First-principles data

HSE06 on r2SCAN geometries predicts that an O atom (bonded to 3 In and 1 Zn; to 3 In and 2 Zn without the defect; 3.80 Å from the defect) at interstitial H (charge -1; as H on metal; nearest metals Ga at 1.8 Å, Zn at 1.8 Å, Zn at 2.0 Å, Ga at 2.7 Å and In at 3.5 Å) in amorphous InGaZnO4 (cooled at 270 K/ps) (remark: such values missed their lab check; a learned potential made the glass; usually not the lowest form at this charge) has a ¹⁷O quadrupolar coupling constant C_Q of 2.87 MHz.